Formula	Space group	System	Theory	Remark	Result	observed
SnZrSe4	C2/m, #12	same cell size and shape as ZrTiSe4	DFT-LDA	-	mean density of states in a window of roughly ±0.2 eV centred on EF 0.249 states/eV per atom	-
Hg3ZnS4	Amm2, #38	-	vdW-DF3-opt2	-	ZnS–HgS mixing energy (P42/mnm endmembers as reference) 20.98 meV/atom	-
AuZrCaLi	F-43m, #216	-	PET-MAD-S 1.6 (machine-learned potential)	-	K0 65 GPa	-
Ba2ZnO3	Cmc21	-	HSE	-	calculated band-gap energy 3.35 eV	-
YLiS2	R-3m, #166	-	DD-r2SCANH	-	calculated band-gap energy 3.35 eV	-
ZnO	P3m1	-	r²SCAN	-	calculated Eg (direct) 1.171 eV	ZnO (wurtzite, P63mc): band gap 3.2 eV
Sr2Au2ZnSi5	Amm2	+1% uniaxial strain along [100]	GGA-PBEsol	-	calculated band-gap energy 0.00 eV	-
MoV3	Immm, #71	-	GGA-PBEsol	-	lattice constant a 3.004 Å; cell parameter along the b axis 4.256 Å; lattice parameter c 8.453 Å; crystal density 7.644 g cm⁻³; average nearest-neighbour interatomic distance 2.574 Å	-
BaMgPH	P63mc	-2% biaxial strain in the (0001) plane	DD-RSH-CAM	-	calculated Eg (direct) 2.649 eV	-
Rb2SbF5	Cmcm, #63	-	r²SCAN	-	formation enthalpy -2.83 eV/atom	-
Ca2SeTe	P4/mmm, #123	-	GGA-PBEsol	-	calculated band-gap energy 1.54 eV	-
InAl3S4Se2	Cm, #8	-	LAK	-	calculated band-gap energy 3.01 eV	-
AlBa2AsO6	Fm-3m, #225	-	DD-r2SCANH	-	calculated Eg (direct) 3.060 eV	-
Al3Rh2Pd	P-3m1, #164	-	GGA-PBEsol	doubtful: the cell and its end members may not have kept one structure	RhAl–PdAl mixing energy (Pm-3m endmembers as reference) 44.53 meV/atom	-
CuTi5	Cmmm, #65	-	HISS	-	volume per atom 16.2 Å^3/atom	-
Sn3S2BrCl	Cm, #8	-	GGA-PBEsol	doubtful	volume per atom 30.0 Å^3/atom	-
NaSr2AcTe4	P2/m	-	GGA-PBEsol	-	K0 34 GPa	-
AlSiP	P3m1, #156	-4.5% uniaxial strain parallel to [0001]	GW (G0W0 from r2SCAN)	-	calculated Eg (direct) 2.218 eV	-
CsKS	P42/mmc	-	GGA-PBEsol	without LO-TO splitting	top zone-centre optical mode 179 cm-1	-
Mg2Ag2Sr3P4	P-3m1, #164	(10-10) plane strained biaxially by +2%, remaining dimensions unchanged	PET-OMAD-S (machine-learned potential)	-	strain energy Es 7.133 meV/atom; ⟨σ∥⟩ (tension positive) 2.414 GPa	-
Au3TeSe3Br	R3m, #160	-	TASK	-	calculated band-gap energy 1.11 eV	-
MgSrAsI	R-3m, #166	-	rVV10	-	elastic stiffness coefficient c13 13.38 GPa; elastic stiffness coefficient c33 38.23 GPa; elastic stiffness coefficient c44 10.48 GPa; Hill-averaged Poisson ratio 0.263	-
TaRb3SeTe3	R3m, #160	-	N12	doubtful: it includes the strain energy of another functional's geometry	formation enthalpy -0.76 eV/atom	-
TlAgCs2Cl2F4	I4/mmm, #139	-	r²SCAN	doubtful: the cell and its end members may not have kept one structure	Cs2AgTlF6–Cs2AgTlCl6 mixing energy (Fm-3m endmembers as reference) 53.22 meV/atom	-